{"formula": "WMnAs", "sg": "P4/nmm", "case": "(100) surface, 3.8 Å film", "xc": "DFT (PBE)", "remark": "doubtful", "electronic density of states near the Fermi level (within about 0.2 eV) [states/eV per atom]": 1.048}
{"formula": "CoPtSi2(001)", "sg": "P21", "case": "t_film = 9.4 Å", "xc": "DFT (PBE)", "electronic density of states near the Fermi level (within about 0.2 eV) [states/eV per atom]": 0.578}